DFT results

Formula  Space group  System  Functional  Cell volume per atom [Å³ per atom]
MgScTi₄Ni₆  I4/mmm  uniaxial strain ∥ [110]: -0.8%  MACE-MPA-0 (machine-learned potential)  14.3